Calculated properties

HSE gives IrTaHf2 (space group P4/mmm, tetragonal) a D(E) averaged from about 0.4 eV below to about 0.4 eV above E_F of 0.633 states/eV per atom. v2-sregTM predicts that Cu4NiCo5 (space group P3m1, trigonal) has a D(E) averaged from about 0.4 eV below to about 0.4 eV above E_F of 0.777 states/eV per atom, a spin polarization near the Fermi level of -58.46 % and a maximum local spin moment of 1.724 μB. DFT-LDA gives In2Zr9Sc (space group P4/mmm, tetragonal) a D(E) averaged from about 0.4 eV below to about 0.4 eV above E_F of 1.154 states/eV per atom. r²SCAN predicts that a Fe_Pt^{0} center (next to 2 Fe and 10 Ni) in Ni8Pt3Fe (space group P2/m, monoclinic) (supercell of 24 atoms) has a D(E) averaged from about 0.4 eV below to about 0.4 eV above E_F of 0.937 states/eV per atom, a spin polarization near the Fermi level of -65.93 %, a net spin magnetization integrated over the cell of 24.01 μB and a maximum local spin moment of 3.269 μB. r²SCAN gives a Ti_Ta center (6-fold site) in ZnTa3C2 (space group P63/mmc, hexagonal) (sublattice concentration 1/24) a D(E) averaged from about 0.4 eV below to about 0.4 eV above E_F of 0.366 states/eV per atom. rVV10 gives an Ag_Pd center (12-fold site) in Pd5La3Si (space group C2/m, monoclinic) (sublattice concentration 1/20) a D(E) averaged from about 0.4 eV below to about 0.4 eV above E_F of 0.528 states/eV per atom. HSEsol predicts that Sn2Ru3Sc (space group P-3m1, trigonal) (remark: doubtful) has a D(E) averaged from about 0.4 eV below to about 0.4 eV above E_F of 0.289 states/eV per atom. DFT-LDA gives Te substituting for Sb (site 2 of 2) in Zn3Sb2 (space group P-1) (1 in 12) a D(E) averaged from about 0.4 eV below to about 0.4 eV above E_F of 0.175 states/eV per atom.